Calculated properties

According to r²SCAN, Cd2OS (I-42d) has an elastic constant C44 of 29.36 GPa, a Poisson's ratio (Hill average) of 0.405, a longitudinal speed of sound in a polycrystal of 4.314 km/s, a transverse speed of sound in a polycrystal of 1.726 km/s and an elastic Debye temperature of 212.8 K. According to EAM (force field), Pt7Ag6 (R-3m) has an elastic constant C44 of 27.49 GPa, a Poisson's ratio (Hill average) of 0.400, a longitudinal speed of sound in a polycrystal of 3.542 km/s, a transverse speed of sound in a polycrystal of 1.444 km/s and an elastic Debye temperature of 192.6 K. According to MACE-MPA-0 (machine-learned potential), Ti5Co4Al (P4/mmm) has an elastic constant C44 of 57.61 GPa, a Poisson's ratio (Hill average) of 0.355, a longitudinal speed of sound in a polycrystal of 6.031 km/s, a transverse speed of sound in a polycrystal of 2.862 km/s and an elastic Debye temperature of 399.3 K. At the PET-MAD-S 1.6 (machine-learned potential) level, VB3 (R-3m) shows an elastic constant C44 of 156.4 GPa, a Poisson's ratio (Hill average) of 0.188, a longitudinal speed of sound in a polycrystal of 10.63 km/s, a transverse speed of sound in a polycrystal of 6.595 km/s and an elastic Debye temperature of 1094 K. At the GGA-PBEsol level, Sr2MgRhO6 (I4/m) (remark: not the ground state; doubtful) shows an elastic constant C44 of 3.83 GPa and a Poisson's ratio (Hill average) of 0.407. According to GGA-PBEsol, NiAl2O4 (Fd-3m) has an elastic constant C44 of 94.95 GPa, a largest spin moment on one atom of 1.531 μB and a Poisson's ratio (Hill average) of 0.381. At the PET-OMat-S (machine-learned potential) level, Sr2Zn3InGe4 (P-4m2) shows an elastic constant C44 of 28.53 GPa and a Poisson's ratio (Hill average) of 0.325. At the SevenNet-0 (machine-learned potential) level, La3N2S (P-3m1) shows an elastic constant C44 of 36.04 GPa, a Poisson's ratio (Hill average) of 0.356, a longitudinal speed of sound in a polycrystal of 4.750 km/s, a transverse speed of sound in a polycrystal of 2.244 km/s and an elastic Debye temperature of 273.1 K. At the PET-OMAD-S (machine-learned potential) level, TiCu3 (P63/mmc) shows an elastic constant C44 of 60.82 GPa, a Poisson's ratio (Hill average) of 0.364, a longitudinal speed of sound in a polycrystal of 5.070 km/s, a transverse speed of sound in a polycrystal of 2.343 km/s and an elastic Debye temperature of 337.6 K. At the PET-OMat-S (machine-learned potential) level, Zr4WGe3 (I4/mcm) shows an elastic constant C44 of 34.20 GPa, a highest zone-centre vibration of the computed cell of 266.0 cm⁻¹, a Poisson's ratio (Hill average) of 0.309, a longitudinal speed of sound in a polycrystal of 5.099 km/s, a transverse speed of sound in a polycrystal of 2.681 km/s and an elastic Debye temperature of 337.0 K. At the PET-OMAD-S (machine-learned potential) level, WIr2Ga (P4/mmm) shows an elastic constant C44 of 138.3 GPa, a Poisson's ratio (Hill average) of 0.289, a longitudinal speed of sound in a polycrystal of 4.872 km/s, a transverse speed of sound in a polycrystal of 2.653 km/s and an elastic Debye temperature of 363.3 K. According to SevenNet-0 (machine-learned potential), LiNbO3-type magnesium titanate (R3c) has an elastic constant C44 of 54.47 GPa and a Poisson's ratio (Hill average) of 0.314. At the HSE level, chalcopyrite AgAlSe2 (I-42d) shows an elastic constant C44 of 24.96 GPa, a Poisson's ratio (Hill average) of 0.347, a longitudinal speed of sound in a polycrystal of 4.098 km/s, a transverse speed of sound in a polycrystal of 1.982 km/s and an elastic Debye temperature of 227.7 K. According to SevenNet-l3i5 (machine-learned potential), La3BiSe2 (P-3m1) has an elastic constant C44 of 45.37 GPa, a Poisson's ratio (Hill average) of 0.320, a longitudinal speed of sound in a polycrystal of 3.689 km/s, a transverse speed of sound in a polycrystal of 1.900 km/s and an elastic Debye temperature of 201.6 K. According to MACE-MPA-0 (machine-learned potential), Fe5Si (P-3m1) has an elastic constant C44 of 76.34 GPa, a Poisson's ratio (Hill average) of 0.304, a longitudinal speed of sound in a polycrystal of 6.410 km/s, a transverse speed of sound in a polycrystal of 3.404 km/s and an elastic Debye temperature of 502.5 K. At the PET-OMat-S (machine-learned potential) level, SrIr2Si2 (I4/mmm) shows an elastic constant C44 of 84.63 GPa, a Poisson's ratio (Hill average) of 0.193, a longitudinal speed of sound in a polycrystal of 4.686 km/s, a transverse speed of sound in a polycrystal of 2.889 km/s and an elastic Debye temperature of 361.6 K. According to MACE-MPA-0 (machine-learned potential), Y2NBi (P4/nmm) has an elastic constant C44 of 22.05 GPa and a Poisson's ratio (Hill average) of 0.316. At the PET-OMat-S (machine-learned potential) level, Zr2Nb2CN (P4mm) shows an elastic constant C44 of 74.80 GPa and a Poisson's ratio (Hill average) of 0.285. At the PET-OMat-S (machine-learned potential) level, MgPb4S2Se3 (R3m) shows an elastic constant C44 of 34.01 GPa, a Poisson's ratio (Hill average) of 0.295, a longitudinal speed of sound in a polycrystal of 3.316 km/s, a transverse speed of sound in a polycrystal of 1.789 km/s and an elastic Debye temperature of 198.4 K. At the MACE-MPA-0 (machine-learned potential) level, K2HgSnTe4 (I-42m) shows an elastic constant C44 of 5.72 GPa, a Poisson's ratio (Hill average) of 0.298, a longitudinal speed of sound in a polycrystal of 2.171 km/s, a transverse speed of sound in a polycrystal of 1.166 km/s and an elastic Debye temperature of 116.1 K. According to MACE-MPA-0 (machine-learned potential), VGeO4 (I41md) has an elastic constant C44 of 101.1 GPa, a highest zone-centre vibration of the computed cell of 745.4 cm⁻¹, a Poisson's ratio (Hill average) of 0.286, a longitudinal speed of sound in a polycrystal of 8.050 km/s, a transverse speed of sound in a polycrystal of 4.407 km/s and an elastic Debye temperature of 676.7 K. At the PET-MAD-S 1.6 (machine-learned potential) level, CaCu2GeSe4 (I-42m) shows an elastic constant C44 of 17.15 GPa, a Poisson's ratio (Hill average) of 0.383, a longitudinal speed of sound in a polycrystal of 3.820 km/s, a transverse speed of sound in a polycrystal of 1.665 km/s and an elastic Debye temperature of 194.2 K. According to PET-OMAD-S (machine-learned potential), LaHf2Ir2 (I4/mmm) has an elastic constant C44 of 6.03 GPa, a Poisson's ratio (Hill average) of 0.422, a longitudinal speed of sound in a polycrystal of 3.489 km/s, a transverse speed of sound in a polycrystal of 1.283 km/s and an elastic Debye temperature of 154.9 K. According to MACE-MPA-0 (machine-learned potential), CdHgZn6Se8 (P-42m) has an elastic constant C44 of 30.40 GPa and a Poisson's ratio (Hill average) of 0.323. According to PET-OMAD-S (machine-learned potential), InGa4As3Sb2 (R3m) has an elastic constant C44 of 25.74 GPa, a Poisson's ratio (Hill average) of 0.271, a Vickers hardness (empirical estimate) of 4.389 GPa, a longitudinal speed of sound in a polycrystal of 4.112 km/s, a transverse speed of sound in a polycrystal of 2.304 km/s and an elastic Debye temperature of 257.2 K. At the PET-MAD-S 1.6 (machine-learned potential) level, Mg3La4Ge (P4/mmm) shows an elastic constant C44 of 20.80 GPa, a Poisson's ratio (Hill average) of 0.301, a longitudinal speed of sound in a polycrystal of 3.711 km/s, a transverse speed of sound in a polycrystal of 1.980 km/s and an elastic Debye temperature of 211.3 K. According to PET-OMat-S (machine-learned potential), BaCu2Al (P63/mmc) has an elastic constant C44 of 8.63 GPa, a Poisson's ratio (Hill average) of 0.314, a longitudinal speed of sound in a polycrystal of 3.724 km/s, a transverse speed of sound in a polycrystal of 1.938 km/s and an elastic Debye temperature of 226.6 K. At the GGA-PBEsol level, scheelite-type barium tungstate (I41/a) shows an elastic constant C44 of 26.74 GPa, a Poisson's ratio (Hill average) of 0.325, a longitudinal speed of sound in a polycrystal of 3.863 km/s, a transverse speed of sound in a polycrystal of 1.969 km/s and an elastic Debye temperature of 258.2 K. According to MACE-MPA-0 (machine-learned potential), CrCu8 (I4/mmm) has an elastic constant C44 of 78.19 GPa, a Poisson's ratio (Hill average) of 0.353, a longitudinal speed of sound in a polycrystal of 4.676 km/s, a transverse speed of sound in a polycrystal of 2.231 km/s and an elastic Debye temperature of 322.9 K. According to SOGGA, Mg2HgZnS4 (I-42m) has an elastic constant C44 of 27.92 GPa, a Poisson's ratio (Hill average) of 0.361, a longitudinal speed of sound in a polycrystal of 4.673 km/s, a transverse speed of sound in a polycrystal of 2.182 km/s and an elastic Debye temperature of 260.7 K. According to SevenNet-l3i5+D3(BJ) (machine-learned potential), In4Se3S (P3m1) has an elastic constant C44 of 7.71 GPa and a Poisson's ratio (Hill average) of 0.320. At the SevenNet-0 (machine-learned potential) level, Fe5Al4Si (P4/mmm) shows an elastic constant C44 of 80.44 GPa, a Poisson's ratio (Hill average) of 0.336, a longitudinal speed of sound in a polycrystal of 6.746 km/s, a transverse speed of sound in a polycrystal of 3.355 km/s and an elastic Debye temperature of 495.4 K.